First-principles data

Cd$_{2}$Cl$_{6}$Mg (space group C2/m, No. 12) by HSE06+D3(BJ) → V/N 23.5 Å³/atom
MgTe$_{3}$Zn$_{2}$ (space group Imm2, No. 44) by GAM → formation enthalpy -0.36 eV/atom
O$_{7}$P$_{2}$Sr$_{2}$ (space group C2/m, No. 12), under +3.38% shear between [001] and [010] by DFT (LDA) → calculated min. direct gap 4.973 eV
Au$_{3}$V (space group P4/mmm, No. 123) by DFT-HSE06 (remark: not the ground state; doubtful) → θ$_{D}$ from elastic constants 213.4 K
Cu3O (space group P6322) by DFT-PBEsol (remark: without LO-TO splitting) → highest Γ-point phonon frequency 373 cm⁻¹
FNa$_{2}$O$_{2}$Rh (space group P$\bar{3}$m1, No. 164) by PET-OMat-S (machine-learned potential) → incompressibility 93 GPa
InCu5Sn2 (space group Amm2) by DFT-r2SCAN (remark: doubtful) → electronic density of states near the Fermi level (within about 0.2 eV) 0.227 states/eV per atom
Bi$_{4}$Cd$_{2}$PbSn (space group I$\bar{4}$, No. 82) by DFT-PBEsol → formation enthalpy 0.15 eV/atom
Al$_{2}$O$_{6}$W (space group P$\bar{3}$1m, No. 162) by DFT-PBEsol → n$_{avg}$ (long-wavelength limit, mean over directions) 2.304, signed birefringence (n$_{ε}$ − n$_{ω}$) 0.195
YGaAl2N4 (space group Pmm2) by PET-OMat-S (machine-learned potential) → G$_{VRH}$ 75.71 GPa, polycrystalline Young's modulus (Hill) 195.3 GPa, ν$_{VRH}$ 0.290, longitudinal sound speed in the polycrystalline material 7.595 km/s, aggregate shear-wave velocity V$_{S}$ 4.132 km/s, θ$_{D}$ from elastic constants 590.1 K
NaInS2 (space group R-3m) by DD-r2SCANH → calculated E$_{gap}$ 3.30 eV [experimental value: band gap 2.3 eV]
In2Ga2PSb3 (space group P3m1), on the lattice of In2Ga2AsSb3 by DFT-r2SCAN (remark: without LO-TO splitting) → highest Γ-point phonon frequency 303 cm⁻¹
Al$_{2}$AsIn$_{2}$P$_{3}$ (space group P3m1, No. 156) by DFT-HSE06 → V/N 23.6 Å³/atom
HgZnSe2 (space group I-42d) by DFT-PBEsol → V/N 25.3 Å³/atom
C$_{6}$N$_{4}$ (space group P2$_{1}$/c, No. 14) by rVV10 → V/N 14.9 Å³/atom
MgZnZrTiN4 (space group P2/m) by PBEsol+DMFT → highest long-lived on-site d-electron moment in the paramagnetic (PM) phase 0.014 μB, largest instantaneous d-shell moment m$_{inst}$ 1.308 μB